Computed values

When In substituting for Si (8-fold site) in CsEuSi4 (Pmmm) (1 in 16) is calculated with DFT-PBEsol, the substitution energy is 0.3 eV.
When the point defect Ge_As (site 3 of 8) in As4P (#8) (1 of 24 replaced) is calculated with PET-OMAD-S (machine-learned potential) (remark: doubtful: it includes the strain energy of another functional's geometry), the substitution energy is 0.0 eV.
We ran DFT-PBE on the point defect Ge_Al (next to 6 Al, 3 Nb and 3 Ti) in titanium niobium aluminum carbide (TiNb3Al2C2) (#156) (1 of 8 replaced) (remark: doubtful: it includes the strain energy of another functional's geometry) and found that its substitution energy is -0.1 eV.
When the point defect Sn_Al (site 2 of 2) in gallium aluminum arsenide (GaAlAs2) (#156) (1 of 8 replaced) is calculated with DFT-PBEsol, the substitution energy is 1.4 eV.
We ran DFT-PBE on I substituting for S in La4Se3S (Pm-3m) (1 in 4) and found that its substitution energy is 2.0 eV.
When the point defect Cu_Rh in RhCoAl2 intermetallic (#123) (1 of 8 replaced) is calculated with MACE-MPA-0 (machine-learned potential), the substitution energy is 1.7 eV.
When the point defect S_B in hexagonal RhB (1 of 16 replaced) is calculated with DFT-PBEsol (remark: doubtful), the substitution energy is 2.8 eV.
We ran DFT-PBE on the point defect N_S (site 1 of 5) in Hf2Sn2Se3S5 (#1) (1 of 10 replaced) (remark: doubtful: it includes the strain energy of another functional's geometry) and found that its substitution energy is 1.4 eV.
When the point defect Bi_Te in Be4Te3Se (#215) (1 of 12 replaced) is calculated with MACE-MPA-0 (machine-learned potential), the substitution energy is 2.3 eV.
When the point defect Sr_La in lanthanum ruthenium phosphide (LaRu2P2) (#139) (1 of 5 replaced) is calculated with PET-OMAD-S (machine-learned potential), the substitution energy is 0.6 eV.
We ran DFT-PBEsol on the point defect Sn_Mn in manganese zinc sulfide (MnZnS2) (#156) (1 of 9 replaced) (remark: not the ground state) and found that its substitution energy is 0.7 eV.
When Cd substituting for In in Au3AgIn (P3m1) (1 in 6) is calculated with MACE-MPA-0 (machine-learned potential), the substitution energy is 0.2 eV.
When Ag substituting for Pb (site 2 of 2) in Pb3ZrTi2O9 (Pmm2) (1 in 6) is calculated with DFT-PBEsol, the substitution energy is 3.5 eV.
When the point defect Bi_Se in Cu4OSe (#215) (1 of 4 replaced) is calculated with revPBE+D3(BJ) (remark: doubtful: it includes the strain energy of another functional's geometry), the substitution energy is 1.7 eV.
When the point defect N_O (site 2 of 4) in hafnium zirconium titanium oxide (HfZr2TiO8) (#3) (1 of 32 replaced) is calculated with r2SCAN+D3(BJ)-ATM (remark: doubtful: it includes the strain energy of another functional's geometry), the substitution energy is 5.5 eV.
We ran DFT-PBE on W substituting for Sb in TaSbO5 (Pm) (1 in 4) (remark: doubtful) and found that its substitution energy is -3.2 eV.